Simulation summary

compound & system & method & remark & result \\
\hline
a shorted capacitor of wurtzite AlN (0001) between WSi2(110) electrodes & 8 cation planes thick, tetragonal WSi2 strained to fit the film, abrupt single-domain model, polarized from bottom to top, with one N moved from the film's outermost layer into the electrode at the bottom interface, one per 75 Å², neutral cell & r2SCAN+rVV10 & not checked against measurements; an electrode reconstructed & net energy of relocating that N atom into the electrode 3.17 eV; Bader electron transfer from the defect to the bottom electrode atoms -0.90; defect-induced change in total Bader electron population of the top electrode's host atoms 0.06; Bader charge of the displaced N -1.89 e; depth of the relocated N measured from the electrode's first metal plane into the electrode 0.91 Å \\
Ti diffusion along the coincidence interface between Cu (111) and the (0001) face of β-Si₃N₄ & 9:1 surface unit cells, twist angle 0°, in-plane strain in Si₃N₄ of -0.3% and -0.3% & RPBE & the same calculation in r2SCAN missed its lab check; an idealized interface; may depend on the cell's width & activation energy for migration of the Ti interstitial or interstitialcy along [1̄01] 0.77 eV; activation energy for migration of the Ti interstitial or interstitialcy along [12̄1] 0.77 eV \\